First-principles data

At the PBE+D3 level, ordered AlAs0.5Sb0.5 [R3m] (+0.75% biaxial strain in the (0001) plane) shows a lowest optical phonon frequency at Γ (imaginary shown as negative) of 60.87 cm-1. According to PET-OMat-S (machine-learned potential), PbSi7 [R3m] has a lowest optical phonon frequency at Γ (imaginary shown as negative) of 45.30 cm-1. When BaFCl (P4/nmm) is measured, the refractive index is 1.64 (tetragonal, at 589 nm). According to PBE, matlockite-type BaFCl has a lowest optical phonon frequency at Γ (imaginary shown as negative) of 75.84 cm-1, an average ε∞ of 2.918, a long-wavelength index of refraction (isotropic average) of 1.708 and a birefringence (ne − no) of -0.011. According to PBEsol, InGa2P2As [P3m1] (at 4 GPa) has a lowest optical phonon frequency at Γ (imaginary shown as negative) of 39.66 cm-1. At the PET-OMAD-S (machine-learned potential) level, ordered W0.5Mo0.5Si2 [Cmmm] (+3% biaxial strain in the (100) plane, other dimensions held) shows a lowest optical phonon frequency at Γ (imaginary shown as negative) of 156.1 cm-1. According to PET-MAD-S 1.6 (machine-learned potential), Sr2TlAsI2 [P-6m2] (+2.25% biaxial strain in the (0001) plane) has a lowest optical phonon frequency at Γ (imaginary shown as negative) of 32.87 cm-1. According to MACE-MPA-0 (machine-learned potential), HfGeO4 (hafnium germanate) [P-4m2] has a lowest optical phonon frequency at Γ (imaginary shown as negative) of 37.39 cm-1. According to rigid-ion Morse (force field), Ba3Al2SnO8 [Cm] has a lowest optical phonon frequency at Γ (imaginary shown as negative) of -85.43 cm-1. According to MACE-MPA-0+D3(BJ) (machine-learned potential), Hg3Zn3SeTe5 [P3m1] has a lowest optical phonon frequency at Γ (imaginary shown as negative) of 17.79 cm-1. At the PBEsol level, Rb2MgC2O6 [R-3m] shows a lowest optical phonon frequency at Γ (imaginary shown as negative) of 70.93 cm-1, an average ε∞ of 2.671, a long-wavelength index of refraction (isotropic average) of 1.635 and a birefringence (ne − no) of -0.170. According to CHGNet 0.3.0 (machine-learned potential), PbZrO3 (lead(II) zirconate) [Pm-3m] (on the lattice of PbTiO3) has a lowest optical phonon frequency at Γ (imaginary shown as negative) of -255.1 cm-1. At the SevenNet-0 (machine-learned potential) level, ordered Cd0.5Zn0.5O [P-4m2] shows a lowest optical phonon frequency at Γ (imaginary shown as negative) of 99.11 cm-1. At the PBEsol level, ordered AlP0.25As0.75 [Amm2] shows a lowest optical phonon frequency at Γ (imaginary shown as negative) of 70.67 cm-1. At the optB88-vdW level, B2NP [P-6m2] shows a lowest optical phonon frequency at Γ (imaginary shown as negative) of -267.6 cm-1. At the MACE-MPA-0 (machine-learned potential) level, Mo2NiCo [P3m1] shows a lowest optical phonon frequency at Γ (imaginary shown as negative) of 32.19 cm-1. According to PBE, MnNi2P [Fm-3m] has a lowest optical phonon frequency at Γ (imaginary shown as negative) of 137.4 cm-1.